Simulation summary

Pu₂Pt₂Sn (space group P4/mbm, no. 127) / DFT-r2SCAN / cell volume per atom: 22.7 A^3/atom
Hf6NbSn2 (space group P-62m) / DFT-r2SCAN / average Bader volume per Hf atom: 18.4 Å3 / average Bader volume per Nb atom: 26.9 Å3 / average Bader volume per Sn atom: 30.6 Å3
V7Ni (space group Im-3m) / DFT-r2SCAN / log-log slope of magnetic moment versus volume: 9.07 / incompressibility K: 177 GPa
Ni₃InTe₂ (space group I4/mmm, no. 139) / DFT-r2SCAN / site-projected magnetic moment of Te: 0.03 Bohr magnetons
LiTlCrO4 (space group P63) / DFT-HSE06 / theoretical electronic band gap: 3.73 eV
LiNpS₂ (space group I4₁/amd, no. 141) / DFT-r2SCAN / principal EFG component Vzz at the Li site: 0.037 ×10²¹ V/m² / asymmetry parameter of the electric field gradient at Li: 0.16 / unsigned quadrupole coupling constant (QCC) of Li: 0.036 MHz / maximum lithium nuclear quadrupole resonance (NQR) frequency: 0.018 MHz / principal EFG component Vzz at the S site: 1.26 ×10²¹ V/m² / asymmetry parameter of the electric field gradient at S: 0.47
Er₆Zn₂₃Ge (space group Fm3̄m, no. 225) / DFT-r2SCAN / L* (CIELAB colour): 81 / CIE 1976 a* coordinate: 0.00 / CIE 1976 b* coordinate: 4 / C*ab: 4
CaGa₂Bi (space group P4/mmm, no. 123) / DFT-r2SCAN / real permittivity ε′ at 633 nm: -20 / imaginary part of the dielectric function at 633 nm: 23